Simulation summary

4H-silicon carbide, interstitial O complexed with Cl on the C site, global-minimum configuration found for each charge state
functional: HSE06
remark: it may have changed its form; not checked against measurements
transition level above the valence band top at -2% biaxial strain in the (001) plane (+1/0): 2.582 eV
transition level above the valence band top at +2% biaxial strain in the (001) plane (+1/0): 2.473 eV
transition level above the valence band top at -1% strain under uniaxial stress along [100] in the most favourable orientation (+1/0): 2.577 eV

hexagonal lanthana (space group P-3m1, No. 164), Y on the La site, global-minimum configuration found for each charge state
functional: HSE06
remark: the supercell may bias an open shell's anisotropy; it may have changed its form; not checked against measurements
transition level above the valence band top at -2% biaxial strain in the (001) plane (+1/0): 0.309 eV